Calculated properties

ordered Sn<sub>0.125</sub>Ge<sub>0.125</sub>Si<sub>0.75</sub> (P-42m), +1.5% [110] uniaxial strain
functional: PET-OMat-S (machine-learned potential)
remark: without LO-TO splitting
highest optical phonon frequency at Γ: 460 cm⁻¹

zirconium nitride (ZrN) (P6<sub>3</sub>/mmc), -1.5% (0001) biaxial strain
functional: r²SCAN
remark: without LO-TO splitting
highest optical phonon frequency at Γ: 623 cm⁻¹

Ca1 Lu1 Sc1 Se2 Te2 (P2/m)
functional: GGA-PBEsol
remark: without LO-TO splitting
highest optical phonon frequency at Γ: 243 cm⁻¹

α-Zr (P63/mmc), +1.12% shear strain between [0001] and [1-100]
functional: EAM (force field)
remark: without LO-TO splitting
highest optical phonon frequency at Γ: 169 cm⁻¹